Formula; System; Method; Remark; Thermochemical threshold at 0 K [eV]
gas-phase electron-impact dissociative ionization SI + e⁻ → S⁺ + I + 2e⁻; -; ωB97M-V//ωB97X-D3(BJ); not checked against measurements; 12.54
the gas-phase dissociative ionization e⁻ + H2NCH2CH2NH2 → NH2CHCH2NH2⁺ + H + 2 e⁻; parent molecule: ethylenediamine; r2SCAN-D4//ωB97X-D3(BJ); -; 9.15
gas-phase dissociative ionization e⁻ + EtCp → C5H4⁺ (SMILES [C]1C=CC=C1) + C2H5 + 2 e⁻; parent molecule: ethylcyclopentadienyl radical; PBE0-D3(BJ)//ωB97X-D3(BJ); not checked against measurements; 12.84
gas-phase dissociative electron attachment e⁻ + c-Si6H12 → H11Si6⁻ (SMILES [SiH]1[SiH2][SiH2][SiH2][SiH2][SiH2]1) + H; parent molecule: cyclohexasilane; r2SCAN-D4//ωB97X-D3(BJ); not checked against measurements; 1.10
gas-phase DEA channel GeH(NH2)2 + e⁻ → GeH(NH2) + NH2⁻; -; PBE0-D3(BJ)//ωB97X-D3(BJ); not checked against measurements; 1.35
reaction ZrClBr(g) + e⁻ → ZrBr⁻(g) + Cl(g); -; B2GP-PLYP-D3(BJ)//ωB97X-D3(BJ); "not checked against measurements; spin-contaminated"; 4.30
the gas-phase dissociative electron attachment e⁻ + ICN → CN⁻ + I; parent molecule: cyanogen iodide; B2GP-PLYP-D3(BJ)//ωB97X-D3(BJ); not checked against measurements; -0.55
the gas-phase dissociative electron attachment e⁻ + CoOI2 → CoI2⁻ + O; -; CCSD(T)//ωB97X-D3(BJ); "not checked against measurements; a ground state's spin is unsure"; -0.85
gas-phase DEA channel CF3OCH3 + e⁻ → CF3O + CH3⁻; parent molecule: methyl trifluoromethyl ether; ωB97M-V//ωB97X-D3(BJ); not checked against measurements; 4.06
gas-phase ZnH⁺ production via e⁻ + ZnH(NiPr2) → ZnH⁺ + NiPr2 + 2e⁻; -; PBE0-D3(BJ)//ωB97X-D3(BJ); not checked against measurements; 10.87
gas-phase dissociative electron attachment e⁻ + BHEt2 → BEt2 + H⁻; -; CCSD(T)//ωB97X-D3(BJ); not checked against measurements; 3.69
gas-phase dissociative electron attachment e⁻ + SiF(OMe)2 → SiF(OMe) + OCH3⁻; -; CCSD(T)//ωB97X-D3(BJ); not checked against measurements; 1.28